Computed values

Within r2SCAN+rVV10, H2 adsorbed on Cu2O(100) with 5.6 bridging OH per nm² (a model of copper's native oxide), carrying the product of O-H* + MoO2(acac)2 → O-MoO2(acac)* + Hacac (A = 1.43 nm² per cell) (remark: the precursor's own reaction is doubtful) is found to have a minimum interatomic distance between H of the adsorbed molecule and Cu of the substrate surface of 2.83 angstrom and a q_Bader of the adsorbed molecule of -0.01 e.

Within r2SCAN+rVV10, the reaction [C6H5N]H* + Hf(NMe2)4 → [C6H5N]Hf(NMe2)3* + HNMe2 (Hf(NMe2)4 = tetrakis(dimethylamido)hafnium) at a full inhibitor layer of aniline (bound by aniline → C6H6N* + H*; 1.7 per nm²), less one molecule per cell, on amorphous HfO2 with no terminating surface groups (A = 1.19 nm² per cell) (remark: not checked against measurements; one patch of a glass that a learned potential made; the reference layer relaxed to a lower form) is found to have a saddle-point energy relative to the isolated reactants of -1.92 eV, an activation energy E_a referenced to the adsorbed state of 1.30 eV, a final-state energy with products adsorbed, relative to reactants at infinite separation of -2.79 eV and a ΔE_rxn (separated reactants → separated products) of -2.05 eV.